First-principles data

crystal & space group & case & functional & square root of the one-axis MSD of potassium atoms at 298 K calculated with the r²SCAN functional [Å] \\
\hline
KAgS & P-6m2 & element: K & r²SCAN, harmonic & 0.142 \\